| compound | space group | system | functional | remark | result | measured |
|---|---|---|---|---|---|---|
| tetragonal CdSnSeTe | P4/mmm | - | PBEsol | - | formation energy per atom -0.32 eV atom⁻¹ | - |
| SnGeC2 | Cm | +0.5% biaxial strain in the (001) plane | PBEsol | - | calculated minimum vertical band gap 1.887 eV | - |
| orthorhombic CrMnTl₂F₇ | Imma | - | PBE+U | - | largest single-site spin moment (m_max) 4.680 Bohr magnetons | - |
| wurtzite aluminum antimonide | - | -1.5% axial strain in the [0001] direction | revPBE+D3(BJ) | - | elastic strain energy 2.230 meV/atom; uniaxial stress σ (positive in tension) -1.689 GPa | - |
| zinc-blende aluminum arsenide | F4̄3m | pressure: 2 GPa | PBE+D3(BJ) | - | static k value 11.1 | AlAs (zincblende, F-43m) at ambient pressure: static permittivity = 10.1 (300 K) |
| cubic Cd₂Na | Fd3̄m | - | SevenNet-l3i5 (machine-learned potential) | - | mean atomic volume 25.7 Å³ per atom | - |
| PbSi2CGe2 | P3m1 | -1.6% biaxial strain in the (0001) plane | rVV10 | - | mean atomic volume 19.2 Å³ per atom | - |
| bismuth(III) sulfide | - | 2D slab, +2% in-plane biaxial strain | LDA | without LO-TO splitting | highest phonon wavenumber at q = 0 (without LO–TO splitting) 286 1/cm | - |